Computed values

Crystal  Space group  System  Functional  Remark  Result
Pd₅InSe (palladium indium selenide)  P4/mmm  Te_Se, 1 out of 4  r2SCAN+SOC  -  density of states within about 0.4 eV of the Fermi energy 0.401 states/eV per atom
intermetallic Fe₃RuCo₂Ni₂  Fmm2  -  HISS  -  density of states within about 0.4 eV of the Fermi energy 0.235 states/eV per atom; spin polarisation near the Fermi level -22.85 %; largest local magnetic moment (spin contribution) 3.213 μ_B
K₂TiFeO₆ (potassium titanium iron oxide)  P4mm  Vac_Fe×, supercell of 40 atoms  hybrid DFT (HSE06)  -  density of states within about 0.4 eV of the Fermi energy 0.077 states/eV per atom; spin polarisation near the Fermi level 76.79 %; total magnetization of the cell 4 μ_B; largest local magnetic moment (spin contribution) 2.808 μ_B
intermetallic Ti₂WCuAl₈  Amm2  Ga_Al (next to 8 Al, 1 Cu, 2 Ti and 1 W), 1 out of 24  r2SCAN+rVV10  -  density of states within about 0.4 eV of the Fermi energy 0.401 states/eV per atom
SrPtNiGa2  P4/nmm  neutral Ni vacancy, 30-atom cell  DFT (PBEsol)  -  density of states within about 0.4 eV of the Fermi energy 0.503 states/eV per atom
full-Heusler Co₂FeAl  -  vanadium at the Al position, x_V = 25%  DFT (PBEsol)  -  density of states within about 0.4 eV of the Fermi energy 0.856 states/eV per atom; spin polarisation near the Fermi level -34.96 %; total magnetization of the cell 20.22 μ_B; largest local magnetic moment (spin contribution) 2.816 μ_B
Sc4PdIn3  P4/mmm  -  DFT (r2SCAN)  -  density of states within about 0.4 eV of the Fermi energy 0.700 states/eV per atom
Ti₆MnP₂ (titanium manganese phosphide)  P31m  -  HSEsol  doubtful: the cell's symmetry or starting geometry may have kept it from a lower structure  density of states within about 0.4 eV of the Fermi energy 0.707 states/eV per atom
ZrCo₃Si₂ (zirconium cobalt silicide)  P6/mmm  Ga_Si, 1 out of 12  DFT (r2SCAN)  -  density of states within about 0.4 eV of the Fermi energy 0.564 states/eV per atom
La₂Ni₃MnSi₄ (lanthanum nickel manganese silicide)  P-4m2  -  N12  -  density of states within about 0.4 eV of the Fermi energy 0.651 states/eV per atom; spin polarisation near the Fermi level -0.23 %; largest local magnetic moment (spin contribution) 2.500 μ_B
Nb₃WAl₂C₂ (niobium tungsten aluminum carbide)  P3m1  B_C (next to 6 Nb), 1 out of 8  DFT (PBEsol)  -  density of states within about 0.4 eV of the Fermi energy 0.372 states/eV per atom
intermetallic TiCrCo₂  P4/mmm  Co_Cr×, supercell of 32 atoms  DFT (PBEsol)  -  density of states within about 0.4 eV of the Fermi energy 0.834 states/eV per atom; spin polarisation near the Fermi level 19.44 %; total magnetization of the cell 30.53 μ_B; largest local magnetic moment (spin contribution) 2.131 μ_B
Y₅Ge₃C  P6₃/mcm  Si_Ge, 1 out of 12  DFT (PBEsol)  -  density of states within about 0.4 eV of the Fermi energy 0.581 states/eV per atom
BaOsFeO₆ (barium osmium iron oxide)  P312  Arᵢ×, supercell of 27 atoms  DFT (r2SCAN)  -  density of states within about 0.4 eV of the Fermi energy 0.326 states/eV per atom; total magnetization of the cell 9.994 μ_B; largest local magnetic moment (spin contribution) 3.946 μ_B
Ti4GeSi  P4/mcc  -  DFT (LDA)  -  density of states within about 0.4 eV of the Fermi energy 0.712 states/eV per atom
intermetallic Rh₃Ni₅  Cmmm  -  DFT (PBEsol)  -  density of states within about 0.4 eV of the Fermi energy 1.819 states/eV per atom; spin polarisation near the Fermi level -8.66 %; largest local magnetic moment (spin contribution) 0.365 μ_B
Cu3Au-type PdCu₃  -  Ge_Cu, 1 out of 24  hybrid DFT (HSE06)  -  density of states within about 0.4 eV of the Fermi energy 0.195 states/eV per atom
intermetallic V₂W₇  P-3m1  Re_W (next to 1 V and 7 W), 1 out of 28  HISS  -  density of states within about 0.4 eV of the Fermi energy 0.320 states/eV per atom
intermetallic ZrAu₃Al₂  P6₃/mmc  In_Au (11-fold site), 1 out of 18  DFT (LDA)  -  density of states within about 0.4 eV of the Fermi energy 0.411 states/eV per atom
Zr₃Nb₅C₄N₄  P1  -  mTASK  -  density of states within about 0.4 eV of the Fermi energy 0.274 states/eV per atom
SrMoF₆ (strontium molybdenum fluoride)  R-3  O_F, x_O = 16.7%  DFT (PBEsol)  -  density of states within about 0.4 eV of the Fermi energy 0.064 states/eV per atom; spin polarisation near the Fermi level 66.64 %; total magnetization of the cell 1 μ_B; largest local magnetic moment (spin contribution) 0.508 μ_B
intermetallic Ta₂NbW₃  C2/m  Mo_Ta (site 2 of 3), 1 out of 12  DFT (LDA)  -  density of states within about 0.4 eV of the Fermi energy 0.655 states/eV per atom
TaNbC2  P-1  neutral C vacancy (site 5 of 5), 32-atom cell  HSE03  -  density of states within about 0.4 eV of the Fermi energy 0.309 states/eV per atom
intermetallic Co₃Ni₂Cu₅  P3m1  Fe_Cu (site 1 of 5), x_Fe = 20%  DFT (PBEsol)  -  density of states within about 0.4 eV of the Fermi energy 0.855 states/eV per atom; spin polarisation near the Fermi level -51.83 %; total magnetization of the cell 8.207 μ_B; largest local magnetic moment (spin contribution) 2.263 μ_B